When amorphous aluminum magnesium oxynitride (Al0.54Mg0.46O0.788N0.322) is calculated with r2SCAN (remark: a learned potential made the glass), the static dielectric constant is 9.516.

When a-Nb0.58La0.42O2.08 is calculated with r2SCAN (remark: a learned potential made the glass), the static dielectric constant is 22.620.

We ran r2SCAN on Sn₂₃Ga₅.₈Hf₅.₅O₆₅.₇ glass (remark: a learned potential made the glass) and found that its static dielectric constant is 15.386.

We ran r2SCAN on amorphous Zr69Ba16Nb15 oxide (remark: a learned potential made the glass) and found that its static dielectric constant is 22.072.

We ran r2SCAN on a-Ta0.51Si0.26Ti0.23O2.25 (remark: a learned potential made the glass) and found that its static dielectric constant is 14.669.